Simulation summary

Q: What does r2SCAN+rVV10 give for the added Zr atom (originally bonded to 6 F) carrying 3 Br (the surface has 3 F fewer) on (100) surface of β-ZrF<sub>4</sub> with one ZrF<sub>4</sub> unit added (1.54 nm² supercell) (remark: a state may be metastable)?
A: The Bader charge on Zr is 2.52 e, the total net charge on the ligands (Bader) is -1.62 e, the Δz of the Zr atom (positive outward) is 0.23 Å, the minimum Zr-surface bond length is 2.06 Å and the number of unbroken bonds between the Zr atom and the surface is 3.